DFT results

Crystal  Space group  Case  Theory  Remark  Result  observed
PtPd2Ag3 intermetallic  P-3m1  -  PET-OMat-S (machine-learned potential)  -  bulk elastic modulus 132 GPa  -
L12 VCo3  -  Hf atom occupying a vanadium lattice site (Hf_V), 1 in every 8 substituted  r²SCAN  doubtful  energy of substitution 0.1 eV  -
Ni2Cu2Al3  R3m  (11-20) surface, 5.4 Å film  HSE06  -  calculated band gap 0.0 eV  -
Al3BN2P2  P-4m2  neutral B vacancy (V_B), relative to the pure elements, supercell of 64 atoms  r²SCAN  -  E_form 2.7 eV  -
Sr2SiS4  Ama2  neutral S vacancy (V_S) (3-fold site), relative to the pure elements, supercell of 28 atoms  HSE06  -  E_form 3.1 eV  -
CuTa2O6 (copper tantalum oxide)  P-1  Ti atom occupying a Ta lattice site (Ti_Ta), 1 in every 8 substituted  HISS  not the ground state; doubtful  calculated largest gap near E_F 2.652 eV  undoped CuTa2O6 (phase not stated): band gap 2.4 eV
TiRh4Al3 intermetallic  P4/mmm  neutral Rh vacancy (V_Rh), 32-atom supercell  OFR2  -  density of states N(E) averaged over approximately E_F ± 0.4 eV 0.412 states/eV per atom  -
Ga5AlN5P  Cm  -  LDA  -  calculated energy gap between occupied and unoccupied states 0.000 eV  -
Ti5Si3O  P63/mcm  neutral N interstitial (N_i), relative to the pure elements, supercell of 36 atoms  MACE-MPA-0 (machine-learned potential)  -  E_form -0.3 eV  -
Ca2PtAu intermetallic  P4/mmm  -  optB88-vdW  -  density of states N(E) averaged over approximately E_F ± 0.4 eV 0.436 states/eV per atom  -
La2Cu3GaGe4 (lanthanum copper gallium germanide)  P-4m2  neutral Cu-on-Ge antisite (Cu_Ge) (site 1 of 3), 30-atom supercell  r²SCAN+D3(BJ)  -  density of states N(E) averaged over approximately E_F ± 0.4 eV 0.283 states/eV per atom  -
Ta8Cr intermetallic  I4/mmm  (1 1 0) surface plane, film 6.9 angstroms in thickness  r²SCAN  -  γ_surf 2.6 J m⁻²  -
ScNb2B6 (scandium niobium boride)  P6/mmm  -  HSE06  doubtful: it includes the strain energy of another functional's geometry  enthalpy of formation -0.9 eV per atom  -
Ca4PdAu2Ag intermetallic  R-3m  (11-20) surface plane, film 12.6 angstroms in thickness  r²SCAN  -  γ_surf 0.7 J m⁻²  -
ZrPtGe  Pnma  (001) surface, 15.3 Å film  r²SCAN  -  workfunction 4.1 eV  -
Ag2CuAl  P4mm  Sn substituting for Al, 1 in 8  AM05  doubtful: it includes the strain energy of another functional's geometry  energy of substitution 1.0 eV  -